Q: What does rev-vdW-DF2 give for RhCl3 on Rh(111) with 7.0 preadsorbed CH3 per nm² (1.01 nm² cell)?
A: The shortest rhodium-rhodium bond from adsorbate to surface is 2.53 Å, the shortest Cl–Rh bond length between adsorbate and surface is 2.40 Å and the maximum Rh–Cl bond distance in the adsorbate is 2.34 Å.